First-principles data

According to DFT-r2SCAN, CrTa17N9 (space group Cm, #8) has a bulk modulus K of 287 GPa. According to r2SCAN+U, FeMoO3 (space group R3c, #161) has a bulk modulus K of 202 GPa.